Simulation summary

surface reaction CH3CH(CH3)OH(ads) → CH3CH(CH2)OH(ads) + H(ads) on Mo(110) precovered with 2.3 ethylcyclopentadienyl groups per nm², slab cell with a surface area of 1.75 nm²
functional: harmonic transition-state theory on RPBE//rev-vdW-DF2
remark: may be too fast, as any rise to the separated fragments isn't counted
log10 of the unblocked reaction probability per gas-surface encounter at 300 °C (no blocking by the layer): -22.4

reaction Ru(dmbd)(CO)3* → Ru(dmbd)(CO)2* + CO* on Ru(10-15) precovered with 11.8 H per nm², 1.69 nm² cell, dmbd: 2,3-dimethylbutadiene
functional: harmonic transition-state theory on rev-vdW-DF2
remark: this method missed its lab check on clean surfaces' barriers; may be too fast, as any rise to the separated fragments isn't counted
log10 of the unblocked reaction probability per gas-surface encounter at 300 °C (no blocking by the layer): 0.0